{"formula": "Sn6Co4Ba", "sg": "I-42m", "xc": "r2SCAN", "Ba 5d partial density of states at the Fermi level per eV per Ba atom": 0.22, "Co 3d partial density of states at the Fermi level per eV per Co atom": 0.39, "Sn 5s partial density of states at the Fermi level per eV per Sn atom": 0.032, "Sn 5p partial density of states at the Fermi level per eV per Sn atom": 0.19}
{"formula": "Na2FeAsO7C", "sg": "P21/m", "xc": "HSE06", "calculated minimum direct band gap [eV]": 3.56}
{"formula": "LaRu2Sb2", "sg": "I4/mmm", "xc": "r2SCAN", "La 5d orbital occupancy per atom": 2.1, "lanthanum 5d band centre (filled states only, Fermi level at zero) [eV]": -2.60, "La 4f orbital occupancy per atom": 0.2, "lanthanum 4f band centre (filled states only, Fermi level at zero) [eV]": -1.76, "Ru 4d orbital occupancy per atom": 7.6, "ruthenium 4d band centre (filled states only, Fermi level at zero) [eV]": -2.40}
{"formula": "Fe2HfCeH6", "sg": "R-3m", "xc": "r2SCAN", "cell volume per atom [Å3/atom]": 9}